DFT results

An O atom (bonded to 1 In, 1 Ga and 2 Zn; 3.78 Å from the defect) at an O vacancy holding one H (charge -1; as H on metal; the missing O was bonded to 2 In, 1 Ga and 1 Zn; nearest metals Zn at 2.1 Å, Ga at 2.2 Å, In at 2.6 Å, Ga at 3.2 Å and In at 3.2 Å) in amorphous InGaZnO4 of low density (4.75 g/cm³) was studied in LAK on r2SCAN geometries (remark: such values missed their lab check; a learned potential made the glass; it may ionize in a larger cell; metals trap two of the electrons, and in HSE06 such forms are almost never as stable as charge +1; includes a lasting rearrangement of the glass), where its ¹⁷O quadrupolar coupling constant C_Q equals -3.18 MHz.
An O atom (bonded to 1 In and 2 Ga; 2.45 Å from the defect) at an O vacancy holding one H (charge +1; as H on metal; the missing O was bonded to 2 In and 1 Ga; nearest metals Ga at 1.8 Å, In at 2.1 Å, In at 2.2 Å, Ga at 3.1 Å and Ga at 3.2 Å) in amorphous In-Ga-Zn oxide (In:Ga:Zn = 1:3:2) was studied in LAK on r2SCAN geometries (remark: such values missed their lab check; a learned potential made the glass), where its ¹⁷O quadrupolar coupling constant C_Q equals 5.51 MHz.
An O atom (neighbours Ga at 1.87 Å (which has 5 O), In at 2.08 Å (6 O), In at 2.14 Å (5 O); 2.56 Å from the defect) at an O vacancy (charge 0; the missing O was bonded to 3 In and 1 Zn; nearest metals In at 1.7 Å, In at 2.1 Å, Zn at 2.3 Å, In at 2.4 Å and Zn at 3.3 Å) in amorphous In-Ga-Zn-O (In:Ga:Zn = 4:1:1) was studied in LAK on r2SCAN geometries (remark: such values missed their lab check; a learned potential made the glass; it may ionize in a larger cell), where its ¹⁷O quadrupolar coupling constant C_Q equals 4.46 MHz and its EFG tensor asymmetry equals 0.82.
An O atom (bonded to 4 In; 3.59 Å from the defect) at interstitial H (charge +1; as a hydroxyl; nearest metals In at 2.6 Å, In at 2.6 Å, In at 2.7 Å, In at 2.8 Å and In at 2.8 Å) in In-Zn-O in the amorphous phase (In:Zn at. ratio 1:1) was studied in LAK on r2SCAN geometries (remark: such values missed their lab check; a learned potential made the glass; includes a lasting rearrangement of the glass), where its ¹⁷O quadrupolar coupling constant C_Q equals -1.23 MHz.
Within r²SCAN, an O atom (of a hydroxyl; neighbours Ga at 2.00 Å (which has 4 O), In at 2.28 Å (5 O), Zn at 2.37 Å (5 O); H at 0.974 Å; 0.97 Å from the defect) at interstitial H (charge +1; as a hydroxyl; nearest metals Ga at 2.4 Å, Zn at 2.8 Å, In at 2.8 Å, In at 3.4 Å and In at 3.5 Å) in amorphous In-Ga-Zn oxide (In:Ga:Zn = 2:3:1) (remark: such values missed their lab check; a learned potential made the glass; the sign means little, as η is near 1) is found to have a ¹⁷O quadrupolar coupling constant C_Q of -5.91 MHz and an EFG tensor asymmetry of 0.89.
An O atom (bonded to 4 Zn at 1.89 to 1.96 Å) in Ga-Zn-O in the amorphous phase (Ga:Zn at. ratio 1:5) (undefected host, quenched structure no. 1) was studied in r²SCAN (remark: such values missed their lab check; a learned potential made the glass), where its ¹⁷O quadrupolar coupling constant C_Q equals -1.25 MHz and its EFG tensor asymmetry equals 0.29.
An O atom (bonded to 1 In and 3 Ga; to 2 In and 2 Ga without the defect; 2.14 Å from the defect) at an O vacancy (charge +2; the missing O was bonded to 1 In and 2 Ga; nearest metals In at 1.8 Å, Ga at 1.9 Å, Ga at 2.2 Å, Ga at 3.5 Å and Zn at 3.7 Å) in amorphous In-Ga-Zn-O (In:Ga:Zn = 1:2:1) was studied in r²SCAN (remark: such values missed their lab check; a learned potential made the glass; includes a lasting rearrangement of the glass), where its ¹⁷O quadrupolar coupling constant C_Q equals 3.08 MHz and its EFG tensor asymmetry equals 0.66.
An O atom (bonded to 3 In; 3.96 Å from the defect) at interstitial H (charge -1; as a hydroxyl; nearest metals In at 2.6 Å, In at 2.7 Å, In at 3.0 Å, In at 3.1 Å and In at 3.2 Å) in a-In₂O₃ was studied in HSE06 on r2SCAN geometries (remark: such values missed their lab check; a learned potential made the glass; it may ionize in a larger cell; metals trap two of the electrons, and in HSE06 such forms are almost never as stable as charge +1; includes a lasting rearrangement of the glass), where its ¹⁷O quadrupolar coupling constant C_Q equals 5.79 MHz.
Within r²SCAN, an O atom (bonded to 1 In and 2 Ga at 1.88 to 2.17 Å) in In-Ga-O in the amorphous phase (In:Ga at. ratio 1:1) (undefected host, quenched structure no. 1) (remark: such values missed their lab check; a learned potential made the glass) is found to have a ¹⁷O quadrupolar coupling constant C_Q of 4.38 MHz and an EFG tensor asymmetry of 0.53.
An O atom (bonded to 2 In and 1 Ga; 3.41 Å from the defect) at an O vacancy (charge +2; the missing O was bonded to 2 In, 1 Ga and 1 Zn; nearest metals In at 2.1 Å, Zn at 2.4 Å, Ga at 2.4 Å, In at 2.7 Å and In at 3.5 Å) in amorphous In-Ga-Zn-O (In:Ga:Zn = 2:1:1) was studied in HSE06 on r2SCAN geometries (remark: such values missed their lab check; a learned potential made the glass; the structure isn't a minimum in HSE06), where its ¹⁷O quadrupolar coupling constant C_Q equals 5.47 MHz.
An O atom (bonded to 3 In; to 4 In without the defect; 3.26 Å from the defect) at an O vacancy (charge 0; the missing O was bonded to 3 In; nearest metals In at 1.3 Å, In at 2.2 Å, In at 3.0 Å, Zn at 3.3 Å and In at 3.3 Å) in amorphous In-Ga-Zn-O (In:Ga:Zn = 5:1:6) was studied in HSE06 on r2SCAN geometries (remark: such values missed their lab check; a learned potential made the glass; includes a lasting rearrangement of the glass), where its ¹⁷O quadrupolar coupling constant C_Q equals 5.96 MHz.
An O atom (bonded to 2 In, 1 Ga and 1 Zn at 1.87 to 2.27 Å) in amorphous In-Ga-Zn-O (In:Ga:Zn = 3:1:1) (undefected host, quenched structure no. 3) was studied in LAK on r2SCAN geometries (remark: such values missed their lab check; a learned potential made the glass), where its ¹⁷O quadrupolar coupling constant C_Q equals -1.56 MHz.
Within HSE06 on r2SCAN geometries, an O atom (bonded to 1 In and 2 Ga; 3.24 Å from the defect) at interstitial H (charge +1; as a hydroxyl; nearest metals Zn at 2.4 Å, In at 2.5 Å, Zn at 2.6 Å, In at 2.7 Å and Ga at 3.0 Å) in amorphous In-Ga-Zn-O (In:Ga:Zn = 4:2:3) (remark: such values missed their lab check; a learned potential made the glass) is found to have a ¹⁷O quadrupolar coupling constant C_Q of 5.30 MHz.
Within r2SCAN with semicore states, an O atom (bonded to 4 In at 2.12 to 2.52 Å) in In-Zn-O in the amorphous phase (In:Zn at. ratio 5:1) (undefected host, quenched structure no. 1) (remark: such values missed their lab check; a learned potential made the glass) is found to have a ¹⁷O quadrupolar coupling constant C_Q of -1.98 MHz.
An O atom (bonded to 1 In and 2 Ga at 1.84 to 2.15 Å) in In-Ga-O in the amorphous phase (In:Ga at. ratio 1:2) (undefected host, quenched structure no. 1) was studied in r²SCAN (remark: such values missed their lab check; a learned potential made the glass), where its ¹⁷O quadrupolar coupling constant C_Q equals 4.97 MHz and its EFG tensor asymmetry equals 0.84.
An O atom (bonded to 2 Ga and 1 Zn; 3.76 Å from the defect) at an O vacancy holding one H (charge -1; as H on metal; the missing O was bonded to 3 Ga; nearest metals Ga at 1.5 Å, Ga at 1.7 Å, Ga at 1.9 Å, Ga at 3.3 Å and Ga at 3.5 Å) in Ga-Zn-O in the amorphous phase (Ga:Zn at. ratio 5:1) was studied in LAK on r2SCAN geometries (remark: such values missed their lab check; a learned potential made the glass; metals trap two of the electrons, and in HSE06 such forms are almost never as stable as charge +1), where its ¹⁷O quadrupolar coupling constant C_Q equals 4.83 MHz.
Within LAK on r2SCAN geometries, an O atom (bonded to 1 In and 3 Zn; 2.33 Å from the defect) at interstitial H (charge -1; as H on metal; nearest metals Zn at 1.6 Å, Zn at 1.7 Å, Zn at 2.7 Å, Zn at 2.8 Å and In at 2.8 Å) in In-Zn-O in the amorphous phase (In:Zn at. ratio 1:5) (remark: such values missed their lab check; a learned potential made the glass; usually not the lowest form at this charge) is found to have a ¹⁷O quadrupolar coupling constant C_Q of -2.57 MHz.
Within r²SCAN, an O atom (bonded to 2 In and 2 Zn; 3.55 Å from the defect) at interstitial H (charge -1; as H on metal; nearest metals Zn at 1.7 Å, Zn at 1.8 Å, Zn at 1.9 Å, In at 3.3 Å and In at 3.3 Å) in amorphous In-Ga-Zn-O (In:Ga:Zn = 5:1:3) (remark: such values missed their lab check; a learned potential made the glass; usually not the lowest form at this charge) is found to have a ¹⁷O quadrupolar coupling constant C_Q of 2.26 MHz and an EFG tensor asymmetry of 0.41.
Within r²SCAN, an O atom (bonded to 4 Zn; 2.88 Å from the defect) at an O vacancy holding one H (charge -1; as H on metal; the missing O was bonded to 1 In and 3 Zn; nearest metals In at 1.9 Å, Zn at 1.9 Å, Zn at 2.3 Å, Zn at 2.4 Å and Zn at 3.6 Å) in amorphous In-Zn oxide (In:Zn = 1:2) (remark: such values missed their lab check; a learned potential made the glass; it may ionize in a larger cell; metals trap two of the electrons, and in HSE06 such forms are almost never as stable as charge +1) is found to have a ¹⁷O quadrupolar coupling constant C_Q of 1.91 MHz and an EFG tensor asymmetry of 0.77.
Within r2SCAN with semicore states, an O atom (bonded to 2 In, 1 Ga and 1 Zn at 1.91 to 2.17 Å) in amorphous In-Ga-Zn-O (In:Ga:Zn = 2:2:1) (undefected host, quenched structure no. 7) (remark: such values missed their lab check; a learned potential made the glass) is found to have a ¹⁷O quadrupolar coupling constant C_Q of 1.22 MHz.
Within r²SCAN, an O atom (bonded to 2 Ga and 1 Zn; 2.55 Å from the defect) at interstitial H (charge -1; as H on metal; nearest metals Ga at 1.6 Å, Zn at 1.8 Å, Zn at 2.8 Å, Ga at 2.9 Å and Ga at 2.9 Å) in Ga-Zn-O in the amorphous phase (Ga:Zn at. ratio 1:2) (remark: such values missed their lab check; a learned potential made the glass; usually not the lowest form at this charge) is found to have a ¹⁷O quadrupolar coupling constant C_Q of -4.95 MHz and an EFG tensor asymmetry of 0.80.
Within HSE06 on r2SCAN geometries, an O atom (bonded to 2 In and 1 Ga at 1.84 to 2.18 Å) in In-Ga-O in the amorphous phase (In:Ga at. ratio 3:1) (undefected host, quenched structure no. 3) (remark: such values missed their lab check; a learned potential made the glass) is found to have a ¹⁷O quadrupolar coupling constant C_Q of 4.86 MHz.
An O atom (bonded to 3 In and 1 Ga; 3.79 Å from the defect) at interstitial H (charge -1; as a hydroxyl; nearest metals Ga at 2.3 Å, In at 2.4 Å, Zn at 2.7 Å, In at 2.7 Å and Zn at 2.8 Å) in amorphous In-Ga-Zn-O (In:Ga:Zn = 2:1:2) was studied in HSE06 on r2SCAN geometries (remark: such values missed their lab check; a learned potential made the glass; it may ionize in a larger cell; metals trap two of the electrons, and in HSE06 such forms are almost never as stable as charge +1), where its ¹⁷O quadrupolar coupling constant C_Q equals 2.52 MHz.
Within r²SCAN, an O atom (bonded to 3 Ga; 2.97 Å from the defect) at an O vacancy holding one H (charge -1; as H on metal; the missing O was bonded to 3 Ga; nearest metals Ga at 1.5 Å, Ga at 1.7 Å, Ga at 2.2 Å, Ga at 2.9 Å and Ga at 3.4 Å) in a-Ga₂O₃ (remark: such values missed their lab check; a learned potential made the glass; metals trap two of the electrons, and in HSE06 such forms are almost never as stable as charge +1; includes a lasting rearrangement of the glass) is found to have a ¹⁷O quadrupolar coupling constant C_Q of 4.82 MHz and an EFG tensor asymmetry of 0.19.